## crystalline Mo₃NbN₄ deposited on zirconia, with 2 interfacial O atoms per nm²
r2SCAN with HSE06 band edges results
remark: a learned potential made the glass; doubtful
hole barrier: 3.864 eV

## Zr₃Ir/gallium nitride (0001̄) interface
r2SCAN results
interface energy: -1.50 J/m²